compound  space group  case  functional  result
KH3Cu2P2O8F2  C2/m  neutral F interstitial, 36-atom cell  r²SCAN  maximum host-atom displacement 0.789 Å
ZnBi₂F₈(010) slab  C2/m, monoclinic  film 3.7 angstroms in thickness  HSE06  calculated minimum vertical band gap 5.514 eV
La3RhAu  Cmcm  (100) surface, 8.2 Å film  HSE06  calculated energy gap 0.0 eV
TaMo₃S₆Se₂  P6̄m2, hexagonal  neutral S vacancy (site 2 of 3), 48 atoms per supercell  HSE06+D3(BJ)  DOS within ~0.4 eV of E_F 0.179 states/eV per atom